Calculated properties

Calculations on SiH2(NEt2)2 adsorbed on bare Cu2O(111) (coverage 0.81 per nm², intact) with r2SCAN+rVV10 (remark: at best metastable, as a reacted form is lower in r2SCAN+rVV10) yield a maximum change in C–N bond length upon adsorption of 0.039 Å.